Computed values

compound & symmetry & case & functional & result \\
\hline
intermetallic Sc₅Ag₄Al & No. 123 & (100) plane strained biaxially by +1.5%, remaining dimensions unchanged & r2SCAN & density of states within about 0.2 eV of the Fermi level 0.668 states/eV per atom; energy relative to the unstrained cell 4.931 meV/atom; mean in-plane stress, positive in tension 2.595 GPa \\
Cd5S2Se3 & I4/mmm & -2.4% uniaxial strain along [001] & PBEsol & density of states within about 0.2 eV of the Fermi level 0.255 states/eV per atom; energy relative to the unstrained cell 4.814 meV/atom; uniaxial stress, positive in tension -2.916 GPa \\
In₂B₃As₃Sb₂ & No. 44 & - & PBEsol & density of states within about 0.2 eV of the Fermi level 0.414 states/eV per atom \\
CoNi2Zn & P4mm & - & PBEsol & density of states within about 0.2 eV of the Fermi level 0.861 states/eV per atom; mean Fermi velocity 2.827 10⁵ m/s; spin polarisation near the Fermi level -47.88 %; largest spin moment on one atom 1.492 μB \\